Crystal & Space group & System & Functional & Remark & Result \\
\hline
RhGa$_2$Fe$_2$LiO$_8$ & P4$_3$2$_1$2 & - & r2SCAN+U & - & volume 10.3 Å³/atom \\
Cr$_4$Ta$_2$Si$_5$ & Ibam & - & r2SCAN & - & bulk modulus 175 GPa \\
Tl2Ag2HgZn3As4Se12 & C2 & (10-1) surface & r2SCAN & may be polar & surface energy 0.40 J/m2 \\
Bi$_2$Pb$_2$In$_2$Te & R-3m & - & r2SCAN & - & density 8.56 g/cm³; energy above competing phases 102 meV/atom; states at Fermi level 0.50 per eV per atom \\
K2Hg2Cd4Te7 & P42nm & - & HSE06 & - & calculated least direct gap 1.75 eV; calculated band gap with spin-orbit coupling 1.53 eV; density 5.53 g/cm³; energy above competing phases 19 meV/atom \\
Nb$_2$TiCoO$_8$ & C2 & - & HSE06, on the structure from r2SCAN+U & - & electronic permittivity 5.46 \\
MoB$_2$S$_4$ & P6$_3$/mmc & - & HSE06 & - & calculated band gap 1.89 eV \\
Ge$_{31}$Si & P3m1 & carriers: holes & HSE06 with spin-orbit coupling where it matters, at 300 K & - & density-of-states mass of the holes in HSE06 0.43 mₑ \\